DFT results

Formula & Space group & Case & Functional & Nearest-neighbour Ta–O distance, charge state -1 [Å] \\
\hline
MgAl₂O₄ spinel & Fd3̄m & Ta interstitial defect (Taᵢ) & DFT-r2SCAN & 1.87 \\